## La5Cu (C2/m)
r²SCAN results
volume: 34 Å³ per atom

## Mg3VBr8 (R-3m)
r²SCAN+U+rVV10 results
volume: 26 Å³ per atom

## Rb2Zn(SeO3)2 (R-3m)
r²SCAN results
volume: 16 Å³ per atom

## TiCoGe2 (Pbam)
r²SCAN results
volume: 14 Å³ per atom

## Ba4CrTa3O12 (Im-3m)
r²SCAN+U results
volume: 13 Å³ per atom

## RbTlUBr6 (P-31c)
r²SCAN+U results
volume: 43 Å³ per atom

## Rb2LiSrCl5 (Cmc2_1)
r²SCAN+rVV10 results
volume: 29 Å³ per atom

## RbTlZn2Br6 (C2/c)
r²SCAN+rVV10 results
volume: 35 Å³ per atom

## Zn2NiPoO6 (C2/c)
r²SCAN+U results
volume: 11 Å³ per atom

## CdCr2SeS3 (Imm2)
r²SCAN results
volume: 20 Å³ per atom

## K3LiPa3S8 (R-3m)
r²SCAN+rVV10 results
volume: 28 Å³ per atom

## Rb5SI2Br (Cmcm)
r²SCAN+rVV10 results
volume: 43 Å³ per atom

## Ca3PdSn3Bi2 (P-62m)
r²SCAN+rVV10 results
volume: 27 Å³ per atom

## SrAg2GeO4 (I222)
r²SCAN results
volume: 15 Å³ per atom

## CePm2Sm3N6 (C2/m)
r²SCAN results
volume: 16 Å³ per atom

## La6Ir2PtN (P21/c)
r²SCAN results
volume: 27 Å³ per atom